DFT results

- α-cristobalite SiO2(101) with single silanols (one OH per surface Si) at 4.9 per nm², reaction O-Sn(NMe2)3* + NH2 → O-Sn(NMe2)2(NMeCH2)* + NH3 (hydrogen abstraction by a radical; following O-H* + Sn(NMe2)4 → O-Sn(NMe2)3* + HNMe2; the grafted Sn is bonded to one O of the surface), in-plane supercell area 1.63 nm²: transition-state theory on ωB97M-V//r²SCAN+rVV10 (remark: not checked against measurements; a lower path may exist; depends on whether the radical takes a hydrogen bond) base-10 logarithm of the per-site rate (s⁻¹, per free site) of barrier crossing from the gas at 1 Torr and 100 °C 1.3, base-10 logarithm of the per-site rate (s⁻¹, per free site) of barrier crossing from the gas at 1 Torr and 200 °C 1.7, base-10 logarithm of the per-site rate (s⁻¹, per free site) of barrier crossing from the gas at 1 Torr and 300 °C 2.0, base-10 logarithm of the per-site rate (s⁻¹, per free site) of barrier crossing from the gas at 1 Torr and 400 °C 2.2
- amorphous AlF3 (a-AlF3), ligand transfer F* + SiHCl(CH3)2 → Cl* + SiHF(CH3)2, which hands Cl to a top Al atom (originally bonded to 5 F), 1.39 nm² slab cell: transition-state theory on ωB97M-V//r²SCAN+rVV10 (remark: r2SCAN+rVV10 missed its lab check on barriers; a higher saddle may lie on the way; one site of one small amorphous model; the barrier may be largely the molecule's release from another site) log10 of the rate per empty site in s⁻¹ for gas-phase reactant at 1 Torr crossing the barrier at 250 °C -2.4, log10 of the rate per empty site in s⁻¹ for gas-phase reactant at 1 Torr crossing the barrier at 350 °C -1.9, lg(k/s⁻¹) at 150 °C, reactant already adsorbed -3.5, lg(k/s⁻¹) at 250 °C, reactant already adsorbed -0.5, lg(k/s⁻¹) at 350 °C, reactant already adsorbed 1.6
- otherwise hydrogen-terminated diamond(111), reaction C2H4(g) → C2H4* (addition to dangling bonds; one C atom bonds to the bare site) at a bare C atom, H* on an C next to the site, 0.88 nm² cell: transition-state theory on r²SCAN+rVV10 (remark: this method missed its lab check on barriers; a barrierless path may exist) base-10 logarithm of the per-site rate (s⁻¹, per free site) of barrier crossing from the gas at 1 Torr and 700 °C 1.7, base-10 logarithm of the per-site rate (s⁻¹, per free site) of barrier crossing from the gas at 1 Torr and 900 °C 1.9, base-10 logarithm of the per-site rate (s⁻¹, per free site) of barrier crossing from the gas at 1 Torr and 1100 °C 2.1
- otherwise H-covered Ge(001)-2×1, reaction SbH3(g) → SbH2* + H* (dissociative adsorption) at the two atoms of one dimer (bare Ge and bare Ge), 2.56 nm² cell: transition-state theory on HSE06-D3(BJ)//r²SCAN+rVV10 with a ωB97M-V cluster correction (remark: r2SCAN+rVV10 missed its lab check on barriers) base-10 logarithm of the per-site rate (s⁻¹, per free site) of barrier crossing from the gas at 1 Torr and 300 °C 2.4, base-10 logarithm of the per-site rate (s⁻¹, per free site) of barrier crossing from the gas at 1 Torr and 400 °C 2.4, base-10 logarithm of the per-site rate (s⁻¹, per free site) of barrier crossing from the gas at 1 Torr and 500 °C 2.3, common logarithm of the rate constant in s⁻¹ for the adsorbed reactant to cross the barrier at 300 °C 5.7, common logarithm of the rate constant in s⁻¹ for the adsorbed reactant to cross the barrier at 400 °C 6.6, common logarithm of the rate constant in s⁻¹ for the adsorbed reactant to cross the barrier at 500 °C 7.3
- β-Si3N4(0001) with 6.0 surface NH2 and 6.0 surface NH species per square nanometre, reaction N-GaEt2* + NH3 → N-GaEt(NH2)* + C2H6 (co-reactant's ligand exchange; following N-H* + GaEt3 → N-GaEt2* + C2H6; the grafted Ga is bonded to one N and one NH2 of the surface), in-plane supercell area 1.50 nm²: transition-state theory on RPBE//r²SCAN+rVV10 (remark: r2SCAN+rVV10 missed its lab check on barriers) base-10 logarithm of the per-site rate (s⁻¹, per free site) of barrier crossing from the gas at 1 Torr and 100 °C -12.5, base-10 logarithm of the per-site rate (s⁻¹, per free site) of barrier crossing from the gas at 1 Torr and 200 °C -9.0, base-10 logarithm of the per-site rate (s⁻¹, per free site) of barrier crossing from the gas at 1 Torr and 300 °C -6.8, base-10 logarithm of the per-site rate (s⁻¹, per free site) of barrier crossing from the gas at 1 Torr and 400 °C -5.2
- H-terminated Si(001)-(2×1) with nonrebonded SB steps, reaction AsH3(g) + H* → AsH2* + H2(g) (exchange with a surface group; the two bonds swap partners) at a surface Si atom at a step's edge, in-plane supercell area 4.73 nm²: transition-state theory on ωB97M-V//r²SCAN+rVV10 with a CCSD(T) cluster correction (remark: not checked against measurements) base-10 logarithm of the per-site rate (s⁻¹, per free site) of barrier crossing from the gas at 1 Torr and 400 °C -13.1, base-10 logarithm of the per-site rate (s⁻¹, per free site) of barrier crossing from the gas at 1 Torr and 600 °C -9.4, base-10 logarithm of the per-site rate (s⁻¹, per free site) of barrier crossing from the gas at 1 Torr and 800 °C -7.0, base-10 logarithm of the per-site rate (s⁻¹, per free site) of barrier crossing from the gas at 1 Torr and 1000 °C -5.3, common logarithm of the rate constant in s⁻¹ for the adsorbed reactant to cross the barrier at 400 °C -5.4, common logarithm of the rate constant in s⁻¹ for the adsorbed reactant to cross the barrier at 600 °C -1.5
- bare rutile TiO2(110), etch step CF4(g) → CF3 (on 1 O and 1 Ti) + F (on 1 Ti) (CF4 breaking its C-F bond), 1.15 nm² cell: transition-state theory on HSE06-D3(BJ)//r²SCAN+rVV10 (remark: not checked against measurements; sensitive to the slab's thickness) log10 of the rate per empty site in s⁻¹ for gas-phase reactant at 1 Torr crossing the barrier at 25 °C -37.9, log10 of the rate per empty site in s⁻¹ for gas-phase reactant at 1 Torr crossing the barrier at 250 °C -20.6, log10 of the rate per empty site in s⁻¹ for gas-phase reactant at 1 Torr crossing the barrier at 600 °C -11.1, lg(k/s⁻¹) at 25 °C, reactant already adsorbed -31.8, lg(k/s⁻¹) at 250 °C, reactant already adsorbed -12.8, lg(k/s⁻¹) at 600 °C, reactant already adsorbed -2.7
- clean Cu(100), etch step CH3Cl(g) → CH3 (on 2 Cu) + Cl (on 4 Cu) (CH3Cl breaking its C-Cl bond), 1.01 nm² slab cell: transition-state theory on rev-vdW-DF2//r²SCAN+rVV10 (remark: not checked against measurements) log10 of the rate per empty site in s⁻¹ for gas-phase reactant at 1 Torr crossing the barrier at 25 °C -1.1, log10 of the rate per empty site in s⁻¹ for gas-phase reactant at 1 Torr crossing the barrier at 250 °C 1.0, log10 of the rate per empty site in s⁻¹ for gas-phase reactant at 1 Torr crossing the barrier at 600 °C 2.4, lg(k/s⁻¹) at 25 °C, reactant already adsorbed 3.6, lg(k/s⁻¹) at 250 °C, reactant already adsorbed 7.8, lg(k/s⁻¹) at 600 °C, reactant already adsorbed 10.2
- clean β2(2×4) reconstruction of GaAs(001), reaction AsH3(g) → AsH2* + H* (dissociative adsorption; AsH2 goes to the Ga atom and H to the As atom) at a threefold atom at the trench's edge and the dimer atom that it bears (bare Ga and bare As), in-plane supercell area 2.55 nm²: transition-state theory on HSE06-D3(BJ)//r²SCAN+rVV10 (remark: r2SCAN+rVV10 missed its lab check on barriers) base-10 logarithm of the per-site rate (s⁻¹, per free site) of barrier crossing from the gas at 1 Torr and 400 °C 0.5, base-10 logarithm of the per-site rate (s⁻¹, per free site) of barrier crossing from the gas at 1 Torr and 550 °C 0.9, base-10 logarithm of the per-site rate (s⁻¹, per free site) of barrier crossing from the gas at 1 Torr and 700 °C 1.2, common logarithm of the rate constant in s⁻¹ for the adsorbed reactant to cross the barrier at 400 °C 4.5, common logarithm of the rate constant in s⁻¹ for the adsorbed reactant to cross the barrier at 550 °C 5.9, common logarithm of the rate constant in s⁻¹ for the adsorbed reactant to cross the barrier at 700 °C 6.9
- β-ZrF4(100) with one added ZrF4 unit, ligand transfer F* + SiCl4 → Cl* + SiFCl3, which hands Cl to the added Zr atom (originally bonded to 6 F), 1.54 nm² cell: transition-state theory on rev-vdW-DF2//r²SCAN+rVV10 (remark: r2SCAN+rVV10 missed its lab check on barriers) log10 of the rate per empty site in s⁻¹ for gas-phase reactant at 1 Torr crossing the barrier at 150 °C -4.6, log10 of the rate per empty site in s⁻¹ for gas-phase reactant at 1 Torr crossing the barrier at 250 °C -3.7, log10 of the rate per empty site in s⁻¹ for gas-phase reactant at 1 Torr crossing the barrier at 350 °C -3.1, lg(k/s⁻¹) at 150 °C, reactant already adsorbed 3.3, lg(k/s⁻¹) at 250 °C, reactant already adsorbed 4.8, lg(k/s⁻¹) at 350 °C, reactant already adsorbed 5.8
- otherwise H-terminated Si(110), reaction GeH4(g) → GeH3* + H* (dissociative adsorption; GeH3 goes to the Si atom and H to the Ge atom) at two bonded surface atoms (bare Si and bare Ge), in-plane supercell area 1.25 nm²: transition-state theory on HSE06-D3(BJ)//r²SCAN+rVV10 with a CCSD(T) cluster correction (remark: r2SCAN+rVV10 missed its lab check on barriers; a lower path may exist; one fragment hasn't reached its own site) base-10 logarithm of the per-site rate (s⁻¹, per free site) of barrier crossing from the gas at 1 Torr and 400 °C 0.4, base-10 logarithm of the per-site rate (s⁻¹, per free site) of barrier crossing from the gas at 1 Torr and 600 °C 1.1, base-10 logarithm of the per-site rate (s⁻¹, per free site) of barrier crossing from the gas at 1 Torr and 800 °C 1.6, base-10 logarithm of the per-site rate (s⁻¹, per free site) of barrier crossing from the gas at 1 Torr and 1000 °C 2.0, common logarithm of the rate constant in s⁻¹ for the adsorbed reactant to cross the barrier at 400 °C 7.7, common logarithm of the rate constant in s⁻¹ for the adsorbed reactant to cross the barrier at 600 °C 8.8
- H-terminated InN(0001)-(2×2) with N adatoms, reaction In(CH3)3(g) + H* → In(CH3)2* + CH4(g) (exchange with a surface group; the molecule's C atom bonds to the surface group's H atom, and the rest of the molecule stays on the surface) at a surface N adatom, in-plane supercell area 1.30 nm²: transition-state theory on RPBE//r²SCAN+rVV10 (remark: not checked against measurements) base-10 logarithm of the per-site rate (s⁻¹, per free site) of barrier crossing from the gas at 1 Torr and 400 °C -9.5, base-10 logarithm of the per-site rate (s⁻¹, per free site) of barrier crossing from the gas at 1 Torr and 550 °C -7.6, base-10 logarithm of the per-site rate (s⁻¹, per free site) of barrier crossing from the gas at 1 Torr and 700 °C -6.3
- NH2/H-terminated AlN(10-10) (one NH2 per surface Al, one H per surface N), reaction N-AlMe(OiPr)* + N → N-Al(OiPr)(CH2)* + NH (hydrogen abstraction by a radical; following N-H* + AlMe2(OiPr) → N-AlMe(OiPr)* + CH4; the grafted Al is bonded to one N and one NH2 of the surface), A_cell = 0.93 nm²: transition-state theory on r²SCAN+rVV10 (remark: not checked against measurements; the products lie above the transition state) log10 reaction rate (s⁻¹ per free site, from the gas, 1 Torr, 100 °C) -1.1, log10 reaction rate (s⁻¹ per free site, from the gas, 1 Torr, 200 °C) 0.2, log10 reaction rate (s⁻¹ per free site, from the gas, 1 Torr, 300 °C) 1.0, log10 reaction rate (s⁻¹ per free site, from the gas, 1 Torr, 400 °C) 1.6, lg(k/s⁻¹) for passage over the barrier from the adsorbed state at 100 °C 4.4, lg(k/s⁻¹) for passage over the barrier from the adsorbed state at 200 °C 6.2
- hydrogen-covered Si0.75Ge0.25 (001) surface with 2×1 periodicity, apart from the reaction site, reaction SiHCl3(g) → SiHCl2* + Cl* (dissociative adsorption) at the two atoms of one dimer (bare Si and bare Si), in-plane supercell area 2.41 nm²: transition-state theory on rev-vdW-DF2//r²SCAN+rVV10 (remark: r2SCAN+rVV10 missed its lab check on barriers; one random arrangement of the alloy) base-10 logarithm of the per-site rate (s⁻¹, per free site) of barrier crossing from the gas at 1 Torr and 400 °C 1.8, base-10 logarithm of the per-site rate (s⁻¹, per free site) of barrier crossing from the gas at 1 Torr and 600 °C 1.7, base-10 logarithm of the per-site rate (s⁻¹, per free site) of barrier crossing from the gas at 1 Torr and 800 °C 1.7, base-10 logarithm of the per-site rate (s⁻¹, per free site) of barrier crossing from the gas at 1 Torr and 1000 °C 1.7, common logarithm of the rate constant in s⁻¹ for the adsorbed reactant to cross the barrier at 400 °C 10.3, common logarithm of the rate constant in s⁻¹ for the adsorbed reactant to cross the barrier at 600 °C 10.6
- amorphous InGaZnO4 with a surface OH concentration of 6.9 per nm², reaction O-AlMeCl* + H2O → O-AlCl(OH)* + CH4 (co-reactant's ligand exchange; following O-H* + AlMe2Cl → O-AlMeCl* + CH4; the grafted Al is bonded to one O and one OH of the surface), in-plane supercell area 1.16 nm²: transition-state theory on RPBE//r²SCAN+rVV10 (remark: r2SCAN+rVV10 missed its lab check on barriers; a higher saddle may lie on the way; one patch of a glass that a learned potential made; other bonds change too; the barrier may be largely the molecule's release from another site) base-10 logarithm of the per-site rate (s⁻¹, per free site) of barrier crossing from the gas at 1 Torr and 100 °C -9.6, base-10 logarithm of the per-site rate (s⁻¹, per free site) of barrier crossing from the gas at 1 Torr and 200 °C -7.1, base-10 logarithm of the per-site rate (s⁻¹, per free site) of barrier crossing from the gas at 1 Torr and 300 °C -5.5, base-10 logarithm of the per-site rate (s⁻¹, per free site) of barrier crossing from the gas at 1 Torr and 400 °C -4.3, common logarithm of the rate constant in s⁻¹ for the adsorbed reactant to cross the barrier at 100 °C -1.5, common logarithm of the rate constant in s⁻¹ for the adsorbed reactant to cross the barrier at 200 °C 1.6
- chlorinated monoclinic HfO2(-111), with 9.2 Cl per nm², ligand transfer Cl* + Hhfac → hfac* + HCl, which hands hfac to a top Hf atom (originally bonded to 4 O and 3 Cl), 1.31 nm² cell: transition-state theory on rev-vdW-DF2//r²SCAN+rVV10 (remark: r2SCAN+rVV10 missed its lab check on barriers; a lower path may exist; includes the strain of a crowded layer; the saddle may be that of another motion) log10 of the rate per empty site in s⁻¹ for gas-phase reactant at 1 Torr crossing the barrier at 150 °C -10.2, log10 of the rate per empty site in s⁻¹ for gas-phase reactant at 1 Torr crossing the barrier at 250 °C -8.3, log10 of the rate per empty site in s⁻¹ for gas-phase reactant at 1 Torr crossing the barrier at 350 °C -6.9, lg(k/s⁻¹) at 150 °C, reactant already adsorbed -2.2, lg(k/s⁻¹) at 250 °C, reactant already adsorbed 0.6, lg(k/s⁻¹) at 350 °C, reactant already adsorbed 2.5
- α-MoO3 (010), clean surface, ligand transfer O* + SF4 → O-SF3* + F*, which hands F to a top Mo atom (originally bonded to 6 O), 1.29 nm² slab cell: transition-state theory on r²SCAN+rVV10 (remark: not checked against measurements; a lower path may exist; the slab may be too thin) log10 of the rate per empty site in s⁻¹ for gas-phase reactant at 1 Torr crossing the barrier at 150 °C -4.0, log10 of the rate per empty site in s⁻¹ for gas-phase reactant at 1 Torr crossing the barrier at 250 °C -3.2, log10 of the rate per empty site in s⁻¹ for gas-phase reactant at 1 Torr crossing the barrier at 350 °C -2.5, lg(k/s⁻¹) at 150 °C, reactant already adsorbed 3.2, lg(k/s⁻¹) at 250 °C, reactant already adsorbed 4.8, lg(k/s⁻¹) at 350 °C, reactant already adsorbed 5.8
- amorphous AlOF (a-AlOF), ligand transfer F* + BCl3 → Cl* + BFCl2, which hands Cl to a top Al atom (originally bonded to 4 F and 2 O), 1.39 nm² slab cell: transition-state theory on ωB97M-V//r²SCAN+rVV10 (remark: r2SCAN+rVV10 missed its lab check on barriers; a lower path may exist; much of the barrier may be the way back from a partly reacted state; one site of one small amorphous model; the barrier may be largely the molecule's release from another site; the starting site has a lower form) log10 of the rate per empty site in s⁻¹ for gas-phase reactant at 1 Torr crossing the barrier at 150 °C 2.8, log10 of the rate per empty site in s⁻¹ for gas-phase reactant at 1 Torr crossing the barrier at 250 °C 2.6, log10 of the rate per empty site in s⁻¹ for gas-phase reactant at 1 Torr crossing the barrier at 350 °C 2.5, lg(k/s⁻¹) at 150 °C, reactant already adsorbed 8.1, lg(k/s⁻¹) at 250 °C, reactant already adsorbed 9.2, lg(k/s⁻¹) at 350 °C, reactant already adsorbed 9.9
- hydrogen-terminated GaN(0001) surface, reaction InCH3(g) + H* → InH(CH3)* (insertion in a surface bond) at a surface Ga atom, fractional H surface coverage 0.75, slab supercell with 1.05 nm² surface area per side: transition-state theory on ωB97M-V//r²SCAN+rVV10 (remark: not checked against measurements) base-10 logarithm of the per-site rate (s⁻¹, per free site) of barrier crossing from the gas at 1 Torr and 900 °C 3.1, base-10 logarithm of the per-site rate (s⁻¹, per free site) of barrier crossing from the gas at 1 Torr and 1100 °C 3.1, common logarithm of the rate constant in s⁻¹ for the adsorbed reactant to cross the barrier at 700 °C 3.2, common logarithm of the rate constant in s⁻¹ for the adsorbed reactant to cross the barrier at 900 °C 4.9, common logarithm of the rate constant in s⁻¹ for the adsorbed reactant to cross the barrier at 1100 °C 6.1
- clean Au(111), etch step CHF3(g) → CHF2 (on 1 Au) + F (on 2 Au) (CHF3 breaking its C-F bond), 1.16 nm² slab cell: transition-state theory on r²SCAN+rVV10 (remark: not checked against measurements; a structure isn't fully relaxed) log10 of the rate per empty site in s⁻¹ for gas-phase reactant at 1 Torr crossing the barrier at 25 °C -35.9, log10 of the rate per empty site in s⁻¹ for gas-phase reactant at 1 Torr crossing the barrier at 250 °C -19.1, log10 of the rate per empty site in s⁻¹ for gas-phase reactant at 1 Torr crossing the barrier at 600 °C -10.0, lg(k/s⁻¹) at 25 °C, reactant already adsorbed -29.2, lg(k/s⁻¹) at 250 °C, reactant already adsorbed -11.2
- otherwise H-covered Si(001)-2×1, reaction SiHCl3(g) → SiHCl2* + Cl* (dissociative adsorption; SiHCl2 goes to the Sn atom and Cl to the Si atom) at the two atoms of one dimer (bare Si and bare Sn), 2.36 nm² cell: transition-state theory on r²SCAN+rVV10 (remark: this method missed its lab check on barriers) base-10 logarithm of the per-site rate (s⁻¹, per free site) of barrier crossing from the gas at 1 Torr and 400 °C 0.2, base-10 logarithm of the per-site rate (s⁻¹, per free site) of barrier crossing from the gas at 1 Torr and 600 °C 0.5, base-10 logarithm of the per-site rate (s⁻¹, per free site) of barrier crossing from the gas at 1 Torr and 800 °C 0.7, base-10 logarithm of the per-site rate (s⁻¹, per free site) of barrier crossing from the gas at 1 Torr and 1000 °C 0.8, common logarithm of the rate constant in s⁻¹ for the adsorbed reactant to cross the barrier at 400 °C 8.5, common logarithm of the rate constant in s⁻¹ for the adsorbed reactant to cross the barrier at 600 °C 9.3
- otherwise H-covered 4H-SiC(000-1), reaction C2H4(g) → C2H4* (addition to dangling bonds; one C atom bonds to the bare site) at a bare C atom, H* on an C next to the site, 0.98 nm² cell: transition-state theory on RPBE//r²SCAN+rVV10 (remark: r2SCAN+rVV10 missed its lab check on barriers) base-10 logarithm of the per-site rate (s⁻¹, per free site) of barrier crossing from the gas at 1 Torr and 1100 °C 0.8, base-10 logarithm of the per-site rate (s⁻¹, per free site) of barrier crossing from the gas at 1 Torr and 1350 °C 1.2, base-10 logarithm of the per-site rate (s⁻¹, per free site) of barrier crossing from the gas at 1 Torr and 1600 °C 1.5